We ran r2SCAN on In24Sn5 in I-43m and found that its energy of formation is 0.04 eV per atom.
When MgVF$_5$ in C2/c is calculated with r2SCAN+U, the volume is 12.3 Å³ per atom.
We ran r2SCAN on Zr$_5$N$_4$ in I4/m and found that its energy of formation is -1.76 eV per atom.
We ran HSE06 on V$_2$SiO$_5$ in P$\bar{1}$ and found that its calculated band gap is 2.96 eV.
We ran the RPA on formation and cohesion (on r2SCAN's orbitals) on GeSi$_2$O$_6$ in C2 and found that its formation energy by the RPA is -2.64 eV per atom and its cohesive energy by the RPA is 5.70 eV per atom.
When NiAu$_7$ (211) in Fm$\bar{3}$m (spin-restricted) is calculated with r2SCAN, the surface energy is 1.08 J/m².
We ran r2SCAN+rVV10 on Cd8Te7S in P-42m and found that its volume is 33.3 Å³ per atom.
When Si$_2$N$_3$H (110) in Cmc2$_1$ is calculated with r2SCAN+rVV10, the surface energy is 1.99 J/m².